Simulation summary

Within r2SCAN+rVV10, the etch step (*Ge)(*Si)Ge(OH)2 + H2O(g) → (*Ge)Ge(OH)3 + *SiH (H2O breaking the Ge-Si back bond; once the site has reacted with 1 H2O) on (2×1) Si0.5Ge0.5(100) with one hydrogen atom chemisorbed on each atom of the surface dimers (at the Ge that starts bonded to O at 1.79, O at 1.80, Si at 2.40 and Ge at 2.44 Å, whose 2.40 Å bond breaks, 1.22 nm² cell) (remark: one random arrangement of the alloy) is found to have a Ge-O distance at the transition state (a bond that the reaction forms) of 2.01 Å, a Si-H distance at the transition state (a bond that the reaction forms) of 2.19 Å, a O-H distance at the transition state (a bond that the reaction breaks) of 1.01 Å and a Ge-Si distance at the transition state (a bond that the reaction breaks) of 3.51 Å.